According to HSE06+D3(BJ), neutral Bi on the Sb site (next to 3 Se and 3 Te) in Bi4Sb2Se3Te6 [#156] (supercell size: 60 atoms) has a computed largest E_g near the Fermi energy of 0.656 eV and a computed gap between the highest occupied and lowest unoccupied levels of 0.656 eV.

At the r2SCAN level, Ga2GeSe [#122] shows an electron effective mass of 0.05 m_0.

At the r2SCAN level, Cu6Au5Ni [#65] shows a unit cell dimension a of 3.904 angstrom, a unit-cell edge length b of 11.76 angstrom, a cell length c of 7.288 angstrom, a calculated density of 14.14 g/cm3, an average nearest-neighbour interatomic distance of 2.617 angstrom and a minimum interatomic distance of 2.586 angstrom.

At the r2SCAN level, neutral Ca on the Al site (5-fold site) in Al3Zn4MgCa2 [#115] (supercell size: 30 atoms) shows an average outward breathing displacement of the defect's nearest neighbours of 0.401 angstrom and a maximum atomic displacement in the host lattice of 0.520 angstrom.

According to r2SCAN, neutral Si on the Rh site (11-fold site) in Rh5NbSi [#123] (supercell size: 28 atoms) has a mean density of states in a window of roughly ±0.4 eV centred on E_F of 0.615 states/eV per atom.

According to DD-r2SCANH, Zn2SiO4-V has a computed largest E_g near the Fermi energy of 5.639 eV and a computed gap between the highest occupied and lowest unoccupied levels of 5.639 eV. As measured, Zn2SiO4 (willemite, R-3) has a band gap of 5.4 eV.

According to SOGGA, a neutral vacancy on the Al sublattice in AlPt7 [#225] (32-atom simulation cell, Al-rich chemical potentials) (remark: doubtful) has an energy of formation of 3.1 eV.

At the HSE06 level, the (010) surface plane of RhAsP [#14] (11.8 Å thick film) shows an EA of 4.9 eV.

At the HSE06 level, WAl4 [Cm] shows a mean density of states in a window of roughly ±0.4 eV centred on E_F of 0.241 states/eV per atom.

According to PBEsol, Y6BS5 [#12] has a mean density of states in a window of roughly ±0.4 eV centred on E_F of 0.316 states/eV per atom.

According to r2SCAN+rVV10, a neutral Ni-on-Hf antisite (14-fold site) in Hf6NiTe2 [P31m] (27-atom cell, from the pure elements) (remark: doubtful: it includes the strain energy of another functional's geometry) has an energy of formation of 1.2 eV.

According to r2SCAN, the (11-20) surface plane of Ga2In3As4Sb [#160] (8.5 Å thick film) has a computed E_gap of 1.2 eV.

According to HSE06, the (10-10) surface plane of ZnNi2PdSc4 [#166] (5.2 Å thick film) has an E_vac − E_F of 3.3 eV.

At the LDA level, the (100) surface plane of ordered Si0.5Ge0.5 [#58] (hydrogen-terminated film, 11.1 Å thick) shows an IP of 4.8 eV.

At the r2SCAN+D3(BJ)-ATM level, the (100) surface of SrGaAlSe4 [P4/nbm] (7.7 Å film) shows an EA of 3.5 eV.

According to PBEsol, the (111) surface plane of Ni6Pd2N [#225] (8.4 Å thick film) has a specific surface energy of 2.0 J m⁻².